DFT results

With r2SCAN, we obtain for the (111) surface of MgAg6Cd (space group Fm-3m) a surface energy γ of 0.90 J m-2.
Calculations on O9 Ta2 V4 (space group R-3c, no. 167) with r²SCAN+U with independent particles and r²SCAN+U's gap yield a variation of the optical absorption onset with polarisation of 0.04 eV, a high-frequency dielectric constant ε∞ in the independent-particle approximation of 8.03, an optical absorption coefficient α at 589 nm of 29.60 per μm and a maximum theoretical power conversion efficiency (PCE) of a solar absorber layer 30 nm thick of 19.0 %.
Calculations on NbV3O4(PO4)4 (space group Pm) with r²SCAN+U yield a modulus of rigidity of 39 GPa and an elastic modulus of 96 GPa.
Calculations on Tc2 Ti1 V1 (space group P4/mmm, no. 123) with linear response in r²SCAN yield a λ of 0.36.
Calculations on a (010) slab of In2 K1 Na9 O8 (space group Pnma, no. 62) with r2SCAN yield a surface energy γ of 0.69 J m-2.
Calculations on K2 Na1 S2 Sb1 Se2 (space group Fmm2, no. 42) with r²SCAN+rVV10 yield a maximum thickness-extensional electromechanical coupling k_t² of 17.4 %, a highest longitudinal piezoelectric stress constant of 0.63 C/m2, a maximum e31,f of 1.17 C/m2, a maximum piezoelectric voltage constant g33 of 578.5 mV m/N, a piezoelectric d coefficient for hydrostatic loading of 4.5 pC/N and a minimum principal piezoelectric strain coefficient for a field along the polar axis of -25.0 pC/N.
With r2SCAN, we obtain for WRuOs (space group Ama2) a bulk modulus B of 355 GPa.
Calculations on As6 Cd1 Mg2 S1 Si3 Zn1 (space group P1, no. 1) with r²SCANh yield an E_form of -0.48 eV/atom.
Calculations on a (10-14) slab of scandium sesquioxide (Sc₂O₃) (space group R-3c, no. 167) with r2SCAN yield a surface energy γ of 1.66 J m-2.
With r2SCAN, we obtain for Ir1 Re3 W1 (space group Amm2, no. 38) (spin-paired calculation) a density of 20.99 g cm⁻³, an E_coh of 7.61 eV/atom and an electronic density of states at the Fermi level N(EF) of 0.669 per eV per atom.
With full matrix elements in PBEsol, on HSE06's bands, we obtain for copper aluminium disulphide (CuAlS₂) (space group P-4m2, no. 115) (carriers: electrons) an electron mobility calculated with full electron–phonon matrix elements of 570 cm²/(V s).
Calculations on Fe1 Mo2 O4 (space group I4₁/amd, no. 141) with r²SCAN+U yield a bulk modulus B of 147 GPa.
Calculations on La3ZnZrSe7 (space group P63) with r2SCAN yield a density of 5.81 g cm⁻³, an energy relative to the most stable decomposition products of 55 meV atom⁻¹, an E_coh of 4.95 eV/atom and an electronic density of states at the Fermi level N(EF) of 0.28 per eV per atom.
Calculations on Li1 O6 V1 W1 Y1 (space group P2₁, no. 4) with r²SCAN+U with independent particles and r²SCAN+U's gap, at long wavelengths yield a Δn(ω→0) in the IPA of 0.158 and a zero-frequency IPA refractive index n(0) of 2.70.
With r2SCAN, we obtain for In2Ga3O6N (space group P63mc) a bulk modulus B of 195 GPa.
With r2SCAN, we obtain for Ca3 La1 O4 (space group I4₁32, no. 214) a modulus of rigidity of 69 GPa and an elastic modulus of 172 GPa.
Calculations on B1 Si2 Ti6 (space group P-62m, no. 189) with G0W0@r²SCAN yield a G0W0 electron lifetime at 2 eV of 5.2 fs, a G₀W₀ IMFP for 2 eV electrons of 0.9 nm, a G₀W₀ IMFP for 5 eV electrons of 0.3 nm, a G0W0 quasiparticle lifetime of holes 2 eV below the Fermi level of 4.2 fs and an inelastic mean free path (IMFP) of 2 eV holes from G₀W₀ of 0.7 nm.
With r²SCAN+U, we obtain for O6 Pt2 Ti1 (space group Pbcn, no. 60) a density of 9.30 g cm⁻³ and an energy relative to the most stable decomposition products of 27 meV atom⁻¹.
With r2SCAN, we obtain for Al1 Ge1 O6 Sr2 (space group Fm-3m, no. 225) a theoretical band gap of 0.00 eV.
Calculations on Ba7 Cd2 Hf4 O21 Zn4 (space group C2/m, no. 12) with r2SCAN yield an E_form of -2.80 eV/atom.
Calculations on Ca1 Mg3 O4 (space group Pm-3m, no. 221) (temperature: 300) with r2SCAN yield a maximum directional lattice thermal conductivity at room temperature from the Boltzmann transport equation with r2SCAN of 13.06 W/m·K, an average LTC at room temperature excluding isotope scattering, from r2SCAN Boltzmann transport calculations of 13.19 W/m·K, a relative weight of four-phonon processes in the scattering of heat-conducting phonons at room temperature (r2SCAN Boltzmann transport) of 15.0 %, a Λ at κ_cum/κL = 0.5 (r2SCAN phonon BTE, 300 K) of 52.8 nm, a r2SCAN phonon thermal conductivity in the a direction at room temperature from Boltzmann transport theory of 13.06 W/m·K and a component of the lattice thermal conductivity tensor along b at room temperature (DFT-r2SCAN, BTE) of 13.06 W/m·K.
Calculations on a (211) slab of Ag1 Dy2 Ir1 (space group Fm-3m, no. 225) with r2SCAN yield a work function of 3.25 eV.
Calculations on a (10-14) slab of calcite-type gallium orthoborate (space group R-3c, no. 167) with r2SCAN yield a surface energy γ of 0.87 J m-2.
Calculations on Ag4 Li2 Te3 (space group P-3m1, no. 164) with r²SCAN+rVV10 yield a net magnetization of 0.00 μ_B/atom.
With r²SCAN+rVV10, we obtain for AlSiP (space group P3m1) a net magnetization of 0.00 μ_B/atom.
With HSE06, we obtain for orthorhombic-I titanium(IV) oxide a theoretical minimum direct energy gap of 3.80 eV. As measured, it has a band gap of 3.2 eV (brookite).
With r2SCAN, we obtain for Be2 O7 Si2 Sr1 (space group Pmn2₁, no. 31) a modulus of rigidity of 63 GPa and an elastic modulus of 150 GPa.
With r2SCAN, we obtain for Fe1 Mn1 Ni6 (space group Fm-3m, no. 225) a bulk modulus B of 202 GPa.
Calculations on Cu1 O7 Ta2 Zn1 (space group Pca2₁, no. 29) with r²SCAN+U yield a theoretical band gap of 1.93 eV.
Calculations on a (001) slab of Ge3 Se1 Te2 (space group Pnma, no. 62) with r²SCAN+rVV10 yield a surface energy γ of 0.30 J m-2.
With r2SCAN, we obtain for a (001) slab of O2 Pb1 Sc2 (space group I4/mmm, no. 139) a surface energy γ of 1.29 J m-2.
With HSE06, we obtain for In2 Mo9 Na2 Se11 (space group C2/c, no. 15) a theoretical minimum direct energy gap of 1.34 eV, a density of 6.12 g cm⁻³ and an energy relative to the most stable decomposition products of 7 meV atom⁻¹.